First-principles data

the reaction Rh(acac)(CO)2* + H* → Rh(CO)2* + Hacac* on Rh(111), Hacac: acetylacetone (enol), acac: acetylacetonate | rev-vdW-DF2 (remark: the saddle is only one stage's, and another may be higher; DFT didn't follow the whole path) | Rh–O distance in the transition state, breaking bond 3.22 angstrom | oxygen-hydrogen distance in the activated complex (bond being formed) 0.98 angstrom | ν_imag of the transition state (magnitude, slab frozen) 46 cm⁻¹ | net adsorbate charge at the transition state from Bader analysis -0.54 e | ZPE correction to the forward barrier 0.10 eV